Calculated properties

| compound | symmetry | system | functional | remark | result |
|---|---|---|---|---|---|
| gaseous Mo(MeCp)(CO)(NO) | - | name: carbonyl(methylcyclopentadienyl)(nitrosyl)molybdenum | binary-encounter-Bethe (BEB) theory on Hartree-Fock orbitals with an ωB97M-V threshold | not checked against measurements; its ionization threshold is unsure; Hartree-Fock's electronic state may differ from DFT's | total electron-impact ionization cross section at 8 eV 0.215 Å²; total electron-impact ionization cross section at 10 eV 1.09 Å²; total electron-impact ionization cross section at 12 eV 2.51 Å²; total electron-impact ionization cross section at 15 eV 4.53 Å²; total electron-impact ionization cross section at 20 eV 8.81 Å²; total electron-impact ionization cross section at 30 eV 15.9 Å² |
| the gas-phase dissociation ZrF4(thf)⁺ (in loosely held pieces) → ZrF4 + THF⁺ | - | thf: tetrahydrofuran | ωB97M-V//ωB97X-D3(BJ) | not checked against measurements | 0 K dissociation energy 0.27 eV |
| SiCl2(a) → SiCl(a) + Cl(a) on NiSi(111)-Ni/Si | - | - | harmonic transition-state theory on r2SCAN+rVV10//rev-vdW-DF2 | the same calculation in rev-vdW-DF2 missed its lab check on barriers | base-10 logarithm of the forward reaction rate constant in s⁻¹ at 200 °C 8.7; base-10 logarithm of the forward reaction rate constant in s⁻¹ at 300 °C 9.3; base-10 logarithm of the forward reaction rate constant in s⁻¹ at 400 °C 9.8; log10 of the backward rate constant in site⁻¹ s⁻¹ at 300 °C and unit coverages 0.1; log10 of the reactive sticking coefficient at 300 °C 0.0 |
| zinc-blende AlAs | F-43m | Ti on Al's site, charge +1, no free-carrier scattering | HSE06 (partly with r2SCAN force constants) + T-matrix and Boltzmann transport | the same calculation in r2SCAN missed its lab check on dopants that give free carriers; the defect's scattering is probably a little low | n_defect for a 10% reduction in κL at 300 K 5.5e+18 cm⁻³; n_defect for a 50% reduction in κL at 300 K 7.2e+19 cm⁻³ |
| water-solvated [Hf(C2H4NO2)2(OH)2(H2O)] complex | - | pentagonal bipyramidal, singlet, ligand bound by 2 amine N and 2 carboxyl O; ligand, in any protonation state: glycinate | B3LYP-D4/C-PCM with no outer waters | - | O-H bond distance (most positive H) 0.971 Å; ZPE 495.4 kJ mol⁻¹; ligancy of Hf 7 |
| bare α-Al2O3(0001) | - | I atom (bonded to Al of the surface) of reacted SiI4 (split into I3Si (on Al and O) and I (on Al)), coverage 0.73 per nm² | HSE06 ΔSCF on r2SCAN+rVV10 geometries | its lab check passed, but had no case like this; other products may be lower | I 3d5/2 core ionization energy (relative to the vacuum level of the surface with no adsorbate, calibrated using one experimental peak) 624.82 eV |
| reaction RuClBr(g) → RuCl(g) + Br(g) | - | - | B2GP-PLYP-D3(BJ)//ωB97X-D3(BJ) | not checked against measurements; includes a large, rough spin-orbit shift | bond strength (BDE, 0 K) 3.39 eV |
| the gas-phase reaction [BMe2(NEtMe)]2 → 2 BMe2(NEtMe) | - | - | ωB97M(2)//PBE0-D3(BJ) | not checked against measurements | ΔH_diss(298 K) 41.3 kJ mol⁻¹ |
| gas-phase dissociative ionization e⁻ + SiCl2(SMe2) → SiCl(SMe2)⁺ + Cl + 2 e⁻ | - | - | r2SCAN-D4//ωB97X-D3(BJ) | not checked against measurements | thermochemical onset at 0 K 10.54 eV |
| amorphous indium-zinc oxide (1:3 In:Zn) | - | O vacancy (charge +1) | r²SCAN | not checked against measurements; a learned potential made the glass; such forms are almost never the stable ones; most sites may ionize in a larger cell; some sites ionize in HSE06 | σ of the entire EPR pattern (In, Ga and H hfs), avg. of 16 sites 136.6 mT; second-moment width √M2 of the whole EPR spectrum from In, Ga and H hyperfine couplings (lowest of 16 sites) 12.7 mT; σ of the entire EPR pattern (In, Ga and H hfs), max of 16 sites 410.9 mT; 1σ variation in the total rms hyperfine broadening of the ESR spectrum by In, Ga and H nuclei over 16 sites 145.1 mT |
| clean Pt(111) surface | - | O atom (in O3Ru; bonded to Ru) of the adsorbed product of the step RuO4 → RuO3* + O*, adsorbed at a surface density of 0.94 × 10¹⁴ per cm² | RPBE ΔSCF on r2SCAN+rVV10 geometries | its lab check passed, but had no case like this; the program warned about the relaxation's electronic state; the product may have lower forms | O 1s binding energy (referenced to the Fermi level, calibrated to one measured line) 529.39 eV |
| gaseous TaF2 | - | name: tantalum difluoride | PBE0-D3(BJ)//ωB97X-D3(BJ) | not checked against measurements; a ground state's spin is unsure | IP_vert 8.60 eV; adiabatic IP 8.10 eV; VEA 1.22 eV; adiabatic electron affinity (EA_a) 1.21 eV; vertical electron detachment energy of the anion 1.28 eV |
| initially bare NiAl(110), after adsorbing 13.0 N per nm² | - | 0.92 nm² cell | r2SCAN+rVV10 | a rebuilt layer, which a real surface needn't reach | mean Bader charge of lifted surface Ni bonded to 2 N from the added atoms, before modification -1.81 e; mean Bader charge of lifted surface Ni bonded to 2 N from the added atoms, after modification 0.04 e; mean d(Ni–Al) of intact back bonds before modification (lifted surface Ni bearing 2 added N) 2.482 Å; average post-modification Ni–Al bond distance over the unbroken backbonds of lifted surface Ni coordinated to 2 added N 2.707 Å |
| substrate-free Hf0.5Zr0.5O2 film 4 cation layers thick, cut parallel to the (111) plane of the monoclinic P21/c crystal | - | interleaved Hf and Zr atomic planes, adsorbate-free | r2SCAN+rVV10 | not checked against measurements | out-of-plane distance between metal-ion layers 1 and 2, numbered from each free surface and averaged over the two 2.822 Å; out-of-plane distance between metal-ion layers 2 and 3, numbered from each free surface and averaged over the two 2.835 Å |
| the reaction AlBr2Cl* → AlBrCl* + Br* on Al-terminated Al3Ti(110) | - | - | RPBE//rev-vdW-DF2 | - | ETS − EIS, with the adsorbed reactant as initial state 0.14 eV; apparent activation barrier, referenced to the gas-phase reactant -1.12 eV |
| a-HfO2 with an OH site density of 6.7 sites/nm² | - | reaction SiMe3Cl → SiMe3* + Cl* (SiMe3Cl = chlorotrimethylsilane), 1.19 nm² periodic slab, gas held at 10 Pa | transition-state theory on rev-vdW-DF2//r2SCAN+rVV10 | this method missed its lab check on sticking probabilities; a lower path may exist; one patch of a glass that a learned potential made; the product can fall back, so it assumes a further step that takes 1 s; with estimated vibrations | base-10 logarithm of the per-site net rate in s⁻¹ at 150 °C, assuming no competing reactions -5.1; base-10 logarithm of the per-site net rate in s⁻¹ at 250 °C, assuming no competing reactions -4.3; base-10 logarithm of the per-site net rate in s⁻¹ at 350 °C, assuming no competing reactions -4.0; base-10 logarithm of the per-site net rate in s⁻¹ at 450 °C, assuming no competing reactions -5.1 |
| porous carbon-doped oxide (SiCOH) with a methyl-to-silicon ratio of 2:3 (Si27C18O45H54 supercell) | - | reaction Si-O + NH3 → Si-NH2 + H-O of one molecule with one Si-O bond, at a typical Si–O–Si linkage of 137°, breaking bond 1.63 Å, target Si bonded to 4 O, leaving O to 2 Si | PBE0-D3(BJ) on r2SCAN+rVV10 geometries | not checked against measurements; the glass is a bond-switching model | insertion energy of the intact molecule from the gas phase to a site beside the bond in the empty glass 0.23 eV |
| gaseous Fe(hfac)3 | - | hfac: hexafluoroacetylacetonato | r2SCAN-D4//PBE0-D3(BJ) | a ground state's spin is unsure | energy of the doublet relative to the sextet 10.6 kJ/mol; energy of the quartet relative to the sextet 52.3 kJ/mol |
| amorphous In-Ga-Zn oxide (In:Ga:Zn = 4:1:1) | - | O atom (bonded to 4 In at 2.14 to 2.47 Å), defect-free, quenched sample 1 | r2SCAN with semicore states | such values missed their lab check; a learned potential made the glass | C_Q(¹⁷O) 2.30 MHz |
| AlSb | - | O incorporated on the Sb sublattice, chemical potentials referenced to the elemental phases | rev-vdW-DF2 with HSE06 band edges | not checked against measurements | defect formation energy E^f for a mid-gap Fermi level -2.19 eV; favoured charge state with the Fermi energy at the middle of the band gap -1 e |
| wurtzite GaN | P63mc | interstitial H next to interstitial N, charge +1, C1 symmetry, local vibrational mode: the 2nd highest of 7, a bend or wag of H across its bond to N | PBEsol at r2SCAN's lattice | - | ν_harm 1453 cm^-1 |
| neutral H atom interacting with a neutral Sc atom in vacuum | - | spin treatment: unrestricted, state: lowest found | scalar-relativistic PBE0 | unlike r2SCAN's | 2M_S at R = 0.2 Å 0.00; 2M_S at R = 0.25 Å 0.00; 2M_S at R = 0.3 Å 0.00; 2M_S at R = 0.35 Å 0.00; 2M_S at R = 1.4 Å 0.00 |
| aqueous cleavage of the Si-H bond of SiH(SiH3)2-H (a cluster model of silicon) by two HF | - | explicit solvation by 3 extra waters, 1 molar etchant in preassociated form, associative channel | LC-ωPBE-D3(BJ)/SMD//B3LYP-D4 | this method missed its lab check; in ωB97M-V/SMD it lies below a neighboring minimum, so is no barrier from that side | ΔG_TS2 (Si-H breaking + H transfer, T = 25 °C, relative to the free reactants) 94.0 kJ mol⁻¹ |
| N(CH3)2 adsorbate layer on the Al-terminated (110) surface of γ-TiAl | - | in-plane cell area 1.37 nm² | RPBE//rev-vdW-DF2 | not checked against measurements | coverage-dependent average formation energy per adsorbate, θ = 0.7 nm⁻², relative to CH4, NH3 and H2 in the gas phase 1.96 eV; coverage-dependent average formation energy per adsorbate, θ = 1.5 nm⁻², relative to CH4, NH3 and H2 in the gas phase 1.98 eV; coverage-dependent average formation energy per adsorbate, θ = 2.2 nm⁻², relative to CH4, NH3 and H2 in the gas phase 2.08 eV; coverage-dependent average formation energy per adsorbate, θ = 2.9 nm⁻², relative to CH4, NH3 and H2 in the gas phase 2.13 eV; coverage-dependent average formation energy per adsorbate, θ = 3.7 nm⁻², relative to CH4, NH3 and H2 in the gas phase 2.24 eV; coverage-dependent average formation energy per adsorbate, θ = 4.4 nm⁻², relative to CH4, NH3 and H2 in the gas phase 2.37 eV |